{"formula": "In4GaP4Sb", "sg": "Imm2", "xc": "PBEsol", "bulk modulus B [GPa]": 63}
{"formula": "Ba2CrNbO6", "sg": "Fm-3m, No. 225", "xc": "HSE06", "remark": "not the ground state", "bulk modulus B [GPa]": 174}
{"formula": "YNiCuZn", "sg": "R3m, No. 160", "xc": "PBEsol", "bulk modulus B [GPa]": 94}
{"formula": "RhCu4Zn5", "sg": "P4/mmm", "xc": "MACE-MPA-0 (machine-learned potential)", "bulk modulus B [GPa]": 121}
{"formula": "Ti2ZrMoSe8", "sg": "C2/m", "xc": "rVV10", "bulk modulus B [GPa]": 35}
{"formula": "Sr4CaCdN2Bi2", "sg": "P4/mmm, No. 123", "xc": "SevenNet-l3i5 (machine-learned potential)", "bulk modulus B [GPa]": 45}
{"formula": "Hf4Zr2TiN7", "sg": "R3m, No. 160", "xc": "PET-OMat-S (machine-learned potential)", "bulk modulus B [GPa]": 244}
{"formula": "K4CuAgSb2", "sg": "C2/m, No. 12", "xc": "r2SCAN", "bulk modulus B [GPa]": 19}
{"formula": "BaGaAlSe4", "sg": "P4/nbm, No. 125", "xc": "PET-OMAD-S+D3(BJ) (machine-learned potential)", "bulk modulus B [GPa]": 33}
{"formula": "Bi2SSe2", "sg": "Cm, No. 8", "xc": "r2SCAN+D3(BJ)", "bulk modulus B [GPa]": 34}
{"formula": "HfZr3Fe4Cu2", "sg": "P1, No. 1", "xc": "PET-OMat-S (machine-learned potential)", "bulk modulus B [GPa]": 139}
{"formula": "SrPdAs", "sg": "Cmcm, No. 63", "xc": "r2SCAN", "bulk modulus B [GPa]": 71}
{"formula": "Sn4S5", "sg": "I4/m", "xc": "r2SCAN", "bulk modulus B [GPa]": 51}
{"formula": "Y6GeTe3Se2", "sg": "C2/m, No. 12", "xc": "SevenNet-0 (machine-learned potential)", "bulk modulus B [GPa]": 66}
{"formula": "BaCa3Au2O4Cl2", "sg": "Pm", "xc": "HSE06", "bulk modulus B [GPa]": 54}
{"formula": "Cs2K2CdAs2", "sg": "R-3m, No. 166", "xc": "HSE06", "bulk modulus B [GPa]": 14}